DFT results

Calculations on SnPtTe3S in P3m1, #156 (under uniaxial strain of -1% in the [11-20] direction) with rVV10 (remark: without LO-TO splitting) yield a highest phonon wavenumber at q = 0 (without LO–TO splitting) of 209 1/cm.
With SevenNet-l3i5 (machine-learned potential), we obtain for V3Nb in P4/mmm (remark: without LO-TO splitting) a highest phonon wavenumber at q = 0 (without LO–TO splitting) of 232 1/cm.
Calculations on Ti2CN4 in P-3m1, #164 (constrained to the Hf2CN4 lattice) with PBEsol yield a lowest optical phonon frequency at Γ (imaginary shown as negative) of 41.89 1/cm, a mean electronic dielectric constant ε_∞ of 10.54 and a polarization-averaged long-wavelength refractive index of 3.246.
Calculations on ordered NbS0.75Se1.25 in P3m1, #156 with LDA yield a D(E) averaged from about 0.4 eV below to about 0.4 eV above E_F of 0.742 states/eV per atom.